Computed values

We ran HSE06-D3(BJ)//r²SCAN+rVV10 with a CCSD(T) cluster correction on the etch step (*O)2SiF2 + COF2(g) → (*O)SiF3 + *OCOF (COF2 breaking the Si-O back bond) on (0001) face of alpha-quartz SiO2 bearing 9.7 geminal silanols per square nanometer (1.44 nm² surface cell) (remark: r2SCAN+rVV10 missed its lab check on barriers) and found that its forward barrier from the adsorbed state is 2.92 eV, its ETS (relative to separated reactants) is 2.56 eV, its reverse barrier is 1.79 eV and its overall Ea (max. rise from any state to a later state) is 2.92 eV.